Calculated properties

In3GaAs3Bi in Cm was studied in PET-MAD-S 1.6+D3(BJ) (machine-learned potential), where its volume equals 28.8 A^3/atom.

Zr2FeSi3 in P63/mmc was studied in PBEsol+DMFT, where its maximum dynamically screened moment of a d shell in the paramagnetic state equals 0.351 Bohr magnetons, its largest equal-time local magnetic moment of any d shell equals 1.704 Bohr magnetons and its QP mass enhancement equals 1.220.

Within AM05, BaSnAs in P21/m, no. 11 (remark: doubtful: it includes the strain energy of another functional's geometry) is found to have a heat of formation of -0.69 eV/atom.

Within DFT-PBEsol, ZnHgSe2 in P-4m2 is found to have a volume of 25.6 A^3/atom.

TiMn2Se6 in P-3m1, no. 164 (under an applied pressure of 2 GPa) was studied in rMS-RPBEl, where its magnetic moment equals 0.67 μ_B/atom.

Fe5Co4Ni in P4/mmm, no. 123 was studied in EAM (force field) (remark: without LO-TO splitting), where its top zone-centre optical mode equals 286 cm⁻¹.

LaFCl2 in R3m, no. 160 (under an applied pressure of 8 GPa) was studied in r²SCAN+D3(BJ), where its hole effective mass (harmonic mean over directions) equals 0.873 mₑ.

Within rev-vdW-DF2, Sn3SiS4Se4 in P2/m, no. 10 is found to have a hole effective mass (harmonic mean over directions) of 0.605 mₑ.